Calculated properties

* P63mc InN containing 2.0×10²¹ cm⁻³ of S_N substitutional defects (6.25% of N sites), regularly spaced neutral dopants, constrained to the pristine r2SCAN cell, no SO coupling: HSE06 on r2SCAN geometries (remark: this method missed its lab check) electron optical mass parallel to c for the rigid-band host at equal carrier concentration 0.496 mₑ, in-plane (⊥ c) electron optical mass for the rigid-band host at equal carrier concentration 0.536 mₑ
* rutile GeO$_2$ (P42/mnm) with Sb/(Sb+Ge) = 4.17% (1.5×10²¹ cm⁻³), regularly spaced neutral dopants, constrained to the pristine r2SCAN cell, no SO coupling: HSE06 on r2SCAN geometries (remark: this method missed its lab check) electron optical mass parallel to c for the rigid-band host at equal carrier concentration 0.408 mₑ, in-plane (⊥ c) electron optical mass for the rigid-band host at equal carrier concentration 0.510 mₑ
* Cd-doped InAlP$_2$ (P-4m2, 6.25% of Al sites substituted, 6.8×10²⁰ cm⁻³), long-range-ordered alloy, regularly spaced neutral dopants, constrained to the pristine r2SCAN cell, no SO coupling: LAK on r2SCAN geometries (remark: the same calculation in HSE06 missed its lab check) optical mass for E ∥ c in the rigid-band model of the undoped crystal at matched hole density 0.775 mₑ, optical effective mass perpendicular to the c axis of the undoped host in the rigid-band approximation at the same hole concentration 0.668 mₑ
* hexagonal ZnO (P63mc) in which B substitutes for 1.39% of the Zn (dopant concentration 5.9×10²⁰ cm⁻³), regularly spaced neutral dopants, constrained to the pristine r2SCAN cell, no SO coupling: LAK on r2SCAN geometries (remark: the same calculation in HSE06 missed its lab check) electron optical mass parallel to c for the rigid-band host at equal carrier concentration 0.389 mₑ, in-plane (⊥ c) electron optical mass for the rigid-band host at equal carrier concentration 0.403 mₑ
* GaAlAs$_2$ (P-4m2) at a substitutional Mg doping level of 1.4×10²¹/cm³ (12.5% of Al positions), long-range-ordered alloy, regularly spaced neutral dopants, constrained to the pristine r2SCAN cell, no SO coupling: TASK on r2SCAN geometries (remark: the same calculation in HSE06 missed its lab check) optical mass for E ∥ c in the rigid-band model of the undoped crystal at matched hole density 0.503 mₑ, optical effective mass perpendicular to the c axis of the undoped host in the rigid-band approximation at the same hole concentration 0.503 mₑ
* α-Ga2O3 (R-3c) with Sn on 3.12% of the Ga sites (1.3×10²¹ cm⁻³), periodic array of neutral dopants, at the undoped r2SCAN lattice, no spin-orbit coupling: HSE06 on r2SCAN geometries (remark: this method missed its lab check) electron optical mass parallel to c for the rigid-band host at equal carrier concentration 0.439 mₑ, in-plane (⊥ c) electron optical mass for the rigid-band host at equal carrier concentration 0.414 mₑ